Computed values

r2SCAN+rVV10 run on BaPbIn₂I₆ (space group R3) finished: hull distance = 91 meV atom⁻¹, cohesion energy = 2.90 eV per atom, theoretical density = 4.69 g/cc, ΔH_f (incl. SOC) = -0.927 eV per atom